- hexagonal rhenium ruthenium boride Re2RuB2 [P63/mmc, no. 194]: r2SCAN ρ 14.81 g/cm^3, energy above the lowest-energy combination of other phases 29 meV/atom, cohesive energy of the solid 7.03 eV atom⁻¹, D(E_F) 0.38 per eV per atom
- trigonal Li-Pr-Mg-Bi compound Li2PrMg3Bi4 [P-3m1, no. 164]: r2SCAN ρ 6.26 g/cm^3, energy above the lowest-energy combination of other phases 87 meV/atom, D(E_F) 0.32 per eV per atom
- Mn2BiSb [P63/mmc]: r2SCAN ρ 7.79 g/cm^3, cohesive energy of the solid 2.93 eV atom⁻¹, D(E_F) 0.219 per eV per atom
- Rb2MgBr4 [I4/mmm]: r2SCAN ρ 3.55 g/cm^3, energy above the lowest-energy combination of other phases 3 meV/atom, cohesive energy of the solid 3.10 eV atom⁻¹
- monoclinic thallium mercury oxide Tl2HgO2 [C2/m, no. 12]: rev-vdW-DF2 ρ 9.32 g/cm^3, energy above the lowest-energy combination of other phases -21 meV/atom
- KMn3O6 [Ama2]: r2SCAN ρ 3.56 g/cm^3, energy above the lowest-energy combination of other phases 12 meV/atom, cohesive energy of the solid 4.83 eV atom⁻¹
- monoclinic BiGeO6Ta [Cc, no. 9]: r2SCAN+rVV10 ρ 7.76 g/cm^3, energy above the lowest-energy combination of other phases 37 meV/atom, cohesive energy of the solid 5.81 eV atom⁻¹
- cubic lithium manganese platinum germanide LiMnPtGe [F-43m, no. 216]: r2SCAN ρ 9.65 g/cm^3, cohesive energy of the solid 4.17 eV atom⁻¹, D(E_F) 0.211 per eV per atom
- orthorhombic gadolinium molybdenum oxide Gd2MoO6 [Ccce, no. 68]: r2SCAN+rVV10 ρ 7.09 g/cm^3, cohesive energy of the solid 6.71 eV atom⁻¹
- MoGe2 [Pnma]: r2SCAN+rVV10 ρ 8.57 g/cm^3, energy above the lowest-energy combination of other phases -101 meV/atom, cohesive energy of the solid 4.89 eV atom⁻¹, D(E_F) 0.10 per eV per atom; vs measured: MoGe2 (β, MoSi2 type, I4/mmm): density 8.91 g/cm³ (X-ray)
- orthorhombic manganese cobalt boride MnCo3B2 [Fmm2, no. 42]: r2SCAN ρ 7.90 g/cm^3, energy above the lowest-energy combination of other phases 20 meV/atom, cohesive energy of the solid 5.23 eV atom⁻¹, D(E_F) 0.51 per eV per atom
- KAuI3 [I4/mmm]: r2SCAN+rVV10 ρ 5.22 g/cm^3, energy above the lowest-energy combination of other phases 39 meV/atom, cohesive energy of the solid 2.51 eV atom⁻¹
- tetragonal CdGeTe4Tl2 [I-42m, no. 121]: r2SCAN+rVV10 ρ 7.24 g/cm^3, energy above the lowest-energy combination of other phases -14 meV/atom, cohesive energy of the solid 2.84 eV atom⁻¹
- Rh2O3(II)-type Ga2O3: r2SCAN ρ 6.63 g/cm^3, energy above the lowest-energy combination of other phases 77 meV/atom, cohesive energy of the solid 4.85 eV atom⁻¹; vs measured: Ga2O3 (C2/m): cohesive energy 4.94 eV per atom (heats of formation); Ga2O3 (α, corundum, R-3c): density 6.4666 g/cm³
- tetragonal Cr-Rh compound CrRh [P4/mmm, no. 123]: PBE ρ 9.69 g/cm^3, energy above the lowest-energy combination of other phases 10 meV/atom, cohesive energy of the solid 5.00 eV atom⁻¹, D(E_F) 1.40 per eV per atom
- Cs2PdSe4 [Pmna]: r2SCAN+rVV10 ρ 4.87 g/cm^3, cohesive energy of the solid 3.24 eV atom⁻¹
- trigonal actinium nickel manganese oxide Ac6NiMn5O18 [P-3, no. 147]: r2SCAN+U ρ 8.81 g/cm^3, energy above the lowest-energy combination of other phases 1 meV/atom
- Na4Ge2Te5 [P-1]: r2SCAN+rVV10 ρ 4.33 g/cm^3, energy above the lowest-energy combination of other phases -25 meV/atom, cohesive energy of the solid 2.99 eV atom⁻¹
- tetragonal P2Re2Si [P-4c2, no. 116], spin-unpolarized: r2SCAN ρ 10.91 g/cm^3, cohesive energy of the solid 5.59 eV atom⁻¹
- cubic rubidium lithium sulfide RbLiS [P213, no. 198]: r2SCAN ρ 2.75 g/cm^3, energy above the lowest-energy combination of other phases 49 meV/atom, cohesive energy of the solid 3.10 eV atom⁻¹
- tetragonal Mg-Ni compound MgNi [P4/mmm, no. 123]: r2SCAN ρ 5.04 g/cm^3, energy above the lowest-energy combination of other phases 57 meV/atom, cohesive energy of the solid 3.27 eV atom⁻¹, D(E_F) 0.36 per eV per atom
- monoclinic iron platinum oxide FePtO4 [P2/c, no. 13]: r2SCAN ρ 8.57 g/cm^3, energy above the lowest-energy combination of other phases 38 meV/atom, cohesive energy of the solid 4.60 eV atom⁻¹, D(E_F) 0.20 per eV per atom
- Gd2Ti5Te12 [P-3]: r2SCAN+rVV10 ρ 6.24 g/cm^3, energy above the lowest-energy combination of other phases 67 meV/atom, cohesive energy of the solid 4.32 eV atom⁻¹, D(E_F) 0.16 per eV per atom
- monoclinic potassium manganese gold fluoride K2MnAuF8 [C2/m, no. 12]: r2SCAN+U+rVV10 ρ 4.41 g/cm^3, energy above the lowest-energy combination of other phases 34 meV/atom
- orthorhombic tantalum vanadium nickel silicide Ta4V2Ni3Si3 [Amm2, no. 38]: r2SCAN ρ 11.15 g/cm^3, cohesive energy of the solid 6.30 eV atom⁻¹, D(E_F) 0.668 per eV per atom
- BaSrO2 [P4/mmm]: r2SCAN ρ 5.51 g/cm^3, energy above the lowest-energy combination of other phases 30 meV/atom, cohesive energy of the solid 5.22 eV atom⁻¹
- rhombohedral lead tungsten oxide Pb3WO6 [R3, no. 146]: PBE ρ 8.88 g/cm^3, energy above the lowest-energy combination of other phases 62 meV/atom, cohesive energy of the solid 5.15 eV atom⁻¹
- orthorhombic sodium manganese chloride Na4MnCl5 [Cmcm, no. 63]: r2SCAN+U+rVV10 ρ 2.49 g/cm^3
- Tb2SeS3 [Cc]: r2SCAN ρ 6.45 g/cm^3, D(E_F) 0.015 per eV per atom
- tetragonal potassium iron arsenide KFeAs [P4/nmm, no. 129]: PBE ρ 3.36 g/cm^3, energy above the lowest-energy combination of other phases 25 meV/atom, cohesive energy of the solid 3.20 eV atom⁻¹, D(E_F) 0.72 per eV per atom
- tetragonal manganese niobium oxide MnNbO4 [I-4m2, no. 119]: r2SCAN ρ 4.79 g/cm^3, energy above the lowest-energy combination of other phases 77 meV/atom, cohesive energy of the solid 6.00 eV atom⁻¹, D(E_F) 0.16 per eV per atom; vs measured: MnNbO4 (rutile, P42/mnm): density 5.02 g/cm³ (293 K, pycnometry)
- Ti5VCo2 [P4/mmm]: r2SCAN ρ 5.78 g/cm^3, energy above the lowest-energy combination of other phases 94 meV/atom, cohesive energy of the solid 4.80 eV atom⁻¹, D(E_F) 0.70 per eV per atom